With r2SCAN+rVV10, we obtain for one Zr atom on a free-standing 1H-MoSe₂ sheet with an isolated Mo vacancy (adatom at its binding site) a Bader charge of Zr of 1.68 e, a Hirshfeld moment of Zr of 0.07 μB, a net spin moment of 2 μB and a shortest Zr-Se distance of 2.44 Å.

With r²SCAN, we obtain for La at the Zr position adjacent to an O monovacancy (La_Zr–V_O) in HfZrO₄ [Pc] (polar orthorhombic phase, Hf and Zr in alternate (001) planes, charge -3, on the O site with 2 Zr at 2.04 to 2.16 Å and 1 Hf at 2.13 Å, atom: Zr with 6 O at 2.11 to 2.35 Å, 2.1 Å from the defect) (remark: the vacancy's electrons may be shared out unevenly) a Bader charge of Zr (ground state) of 1.87 e and a change in the Bader charge of Zr (from the perfect crystal) of -0.80 e.